First-principles data

Au4Ag intermetallic (C2/m, no. 12), (001)-oriented surface, 6.1 Å thick layer by PBEsol -> work function 5.08 eV